Computed values

Calculations on the (11-20) surface of BaSrPt2Ga2 in P-3m1 (4.4 Å film) with r2SCAN+SOC (remark: doubtful: it includes the strain energy of another functional's geometry) yield a surface energy of 0.74 J/m².
With OFR2, we obtain for Ir5Co9 in P3m1 (remark: doubtful: it includes the strain energy of another functional's geometry) a formation energy per atom of 0.07 eV atom⁻¹.